Simulation summary

At the DFT-r2SCAN level, an In atom (bonded to 5 O; 3.36 Å from the defect) at an O vacancy (charge +2; the missing O was bonded to 2 In and 2 Zn; nearest metals In at 2.2 Å, Zn at 2.3 Å, Zn at 2.4 Å, In at 2.5 Å and In at 3.4 Å) in amorphous In-Ga-Zn oxide (In:Ga:Zn = 4:2:3) (remark: such values missed their lab check, which had only other elements; a learned potential made the glass) shows a ¹¹⁵In NMR quadrupolar coupling parameter C_Q of 115 MHz and a quadrupole asymmetry parameter η of 0.15.

According to r2SCAN+rVV10, a freestanding ZrO2 membrane with (201) faces and 8 cation layers, derived from the antipolar orthorhombic Pbca polymorph (indexed on a 10.1 × 5.3 × 5.1 Å cell, with 3 H2O taken up on each face per 75 Å² cell) (remark: the same calculation in HSE06 missed its lab check; sensitive to the arrangement of H; the k-mesh can miss a band edge) has an ionisation energy I from bulk Ev (mean of top and bottom faces) of 6.80 eV.

At the HISS level, an indium-site vacancy (V(In)) in bixbyite diindium trioxide (Ia-3) (on the In site with 6 O neighbours at a mean 2.19 Å, net spin 2 μB at charge +1 and 1 μB at charge 0) (remark: the same atoms are lower as another defect; the host also self-traps holes; such values missed their lab check) shows an Eem for hole capture at q = 0 (vertical, if radiative) of 0.17 eV and a vertical valence-band-to-defect transition energy, initial charge +1 of 2.64 eV.

At the LAK level, F on O's site in a stack of amorphous ZrO2 between TiN(001) electrodes with 5.2 more O per nm² (1.9 Å from the electrode's outer plane at interface 1, at a site bonded to 1 Ti + 2 Zr, 8.6×10¹³ per cm²) (remark: one site in one model) shows a defect-induced gain in Bader electrons of the electrode of 0.35 and a fluorine Bader charge of -0.81 e.

At the optB88-vdW//rev-vdW-DF2 level, SiH3I* dissociation to SiH2I* and H* on C54-phase TiSi2(131) with mixed Si/Ti termination (indexed with a < b < c) (remark: not checked against measurements) shows a reaction energy at infinite separation of the adsorbed species of -0.44 eV.

At the rev-vdW-DF2 level, F in place of one Si atom 2.5 Å below the Ni/Si-terminated NiSi(111) surface (axes b < a < c) shows a z(F) − z(top atoms of clean surface) of -2.75 Å, a F displacement from the ideal lattice site of 0.41 Å, a distance from the fluorine atom to its nearest nickel neighbor of 2.09 Å, a net Bader charge of F of -0.73 e and a maximum host-atom displacement Δr_max of 0.28 Å.

At the r2SCAN+rVV10 level, isolated S adatom on an unsupported TiS3 monolayer (remark: depends on the cell's size; not checked against measurements) shows a formation energy in the 0 charge state from α-S of 1.25 eV, an E_f (q = 0, Ti-rich) of 2.74 eV and an E_f (q = 0, S-rich) of 1.25 eV.

According to r2SCAN+rVV10, fluorinated α-Al2O3(0001) with 15.3×10¹⁴ bridging F/cm², after adsorbing 2.9×10¹⁴ HF/cm² (1.37 nm² cell) (remark: a rebuilt layer, which a real surface needn't reach) has a mean atoms-in-molecules (AIM) charge by Bader partitioning for added H with O coordination number 1 of 0.66 e and a mean H-O bond length for added H bonded to 1 O of 0.978 Å.